DFT results

With DFT-r2SCAN, we obtain for Al2In4N8ScY [Fmm2, orthorhombic] a CBM effective mass of 0.15 mₑ.
With r2SCAN+D3(BJ), we obtain for Br6Cl6KRb3Se2 [R3m, rhombohedral] (remark: doubtful) a CBM effective mass of 0.45 mₑ.
Calculations on O4SiSn [Cmmm, orthorhombic] with DFT-PBEsol yield a CBM effective mass of 0.27 mₑ.
With DFT-PBE, we obtain for AgCl4In [P-1, triclinic] a CBM effective mass of 0.48 mₑ.
Calculations on AlGa3In2N6 [Cm, monoclinic] with RPBE yield a CBM effective mass of 0.14 mₑ.
Calculations on BaO6Ta2 [Pbam, orthorhombic] with DFT-PBEsol (remark: doubtful) yield a CBM effective mass of 2.15 mₑ.
Calculations on AlGaInP3 [Cm, monoclinic] with WC (remark: doubtful) yield a CBM effective mass of 0.34 mₑ.
With DFT-PBEsol, we obtain for Rb2CdICl3 [Immm] a CBM effective mass of 0.48 mₑ.
With DFT (LDA), we obtain for a sheet of SnGeS2 [P21/m] (1 layer) a CBM effective mass of 0.24 mₑ.
With TASK, we obtain for CdCo4MgO8 [F-43m, cubic] a CBM effective mass of 0.99 mₑ.
With DFT-r2SCAN, we obtain for InGaAl2Se6 [R3] a CBM effective mass of 0.08 mₑ.
Calculations on an atomically thin sheet of SSeSn [C2/m, monoclinic] (1 ML) with GLLB-SC (remark: doubtful) yield a CBM effective mass of 0.36 mₑ.
With PBE+D3, we obtain for Al5As4P [R3m, rhombohedral] a CBM effective mass of 0.33 mₑ.
With DFT-PBE, we obtain for Al3As2GaPSb [Cm, monoclinic] a CBM effective mass of 0.11 mₑ.
With DFT (LDA), we obtain for Cd6S5Se [P31m, trigonal] a CBM effective mass of 0.10 mₑ.
With r2SCAN+rVV10, we obtain for Sn2SiGeO8 [Immm] a CBM effective mass of 0.27 mₑ.
Calculations on alpha-MoO3 with DFT (LDA) yield a CBM effective mass of 0.70 mₑ.
Calculations on GeO8SnTa2 [I-4, tetragonal] with DFT-PBE (remark: doubtful) yield a CBM effective mass of 1.00 mₑ.
Calculations on SSe5Sn3 [R3, rhombohedral] with GLLB-SC yield a CBM effective mass of 0.30 mₑ.
Calculations on Al4GaInO12Sc2 [P1, triclinic] with DFT-PBEsol yield a CBM effective mass of 0.38 mₑ.
Calculations on Al4La3O12Y [Im-3m, cubic] with BLYP yield a CBM effective mass of 0.64 mₑ.
With DFT (LDA), we obtain for an atomically thin sheet of GaIn3SSe3 [Cm, monoclinic] (number of layers: 2) a CBM effective mass of 0.17 mₑ.
Calculations on Cs3RbH4 [Pm-3m] with DFT-PBE yield a CBM effective mass of 0.49 mₑ.
With LAK, we obtain for Ga2AlAsSb2 [Imm2] (remark: doubtful) a CBM effective mass of 0.08 mₑ.
Calculations on In4GaBP3As3 [Cm] with r2SCAN+D4 (remark: doubtful) yield a CBM effective mass of 0.07 mₑ.
Calculations on CdMgO3Zn [Cm, monoclinic] with DFT-PBEsol yield a CBM effective mass of 0.17 mₑ.
With PBE+D3(BJ), we obtain for Sb2Cl3I3 [P31m] a CBM effective mass of 0.47 mₑ.
With DFT-PBEsol, we obtain for As2CdHfO8 [I-4m2, tetragonal] a CBM effective mass of 0.36 mₑ.
With DFT-PBEsol, we obtain for ScAlIn2O6 [R3] a CBM effective mass of 0.32 mₑ.
With PBE+D3(BJ), we obtain for AsPI6 [R3] (remark: doubtful) a CBM effective mass of 0.46 mₑ.
With rVV10, we obtain for Br4Cl4HfZr [P2, monoclinic] (remark: doubtful) a CBM effective mass of 4.07 mₑ.
Calculations on LaYH6O6 [P-6] with DFT-PBEsol yield a CBM effective mass of 0.54 mₑ.